## saddle point for the gas-phase MoCl5 + SiH4 → Mo(SiH3)Cl4 + HCl silylation reaction, doublet path
ωB97X-V results
magnitude of the imaginary frequency: 638 cm-1
Mo-H distance (additional bond between the two reactants): 1.91 Å
Mo-H Mayer bond order (additional bond between the two reactants): 0.23
total Hirshfeld charge on the first reactant's atoms: -0.12 e
net spin population on the first reactant's atoms: 1.05

## SiO2-on-silicon system with (001) substrate orientation, O atom (bonded to 2 Si at 1.62 to 1.65 Å with an angle of 137°; 2.0 Å from the defect's centre; 1.9 Å into the amorphous SiO2 from the interface) at a Si dangling bond (backed by three O) with added F (charge 0; 2.9 Å into the amorphous SiO2 from the interface) in a stack
HSE06 ΔSCF results
remark: atoms' shifts narrowly missed their lab check; one small model of the interface
core-level O 1s binding-energy shift (relative to the mean line inside the amorphous SiO2 without the defect): -0.25 eV